Simulation summary

LAK on r2SCAN geometries gives an In atom (bonded to 4 O; to 5 O without the defect; 2.40 Å from the defect) at an O vacancy (charge +2; the missing O was bonded to 2 In and 1 Ga; nearest metals Ga at 2.0 Å, In at 2.4 Å, Zn at 2.8 Å, Ga at 2.8 Å and In at 2.8 Å) in InGaZnO4 (amorphous, low density, 4.75 g/cm³) (remark: such values missed their lab check, which had only other elements; a learned potential made the glass; includes a lasting rearrangement of the glass) a quadrupole coupling constant C_Q of ¹¹⁵In of -254 MHz.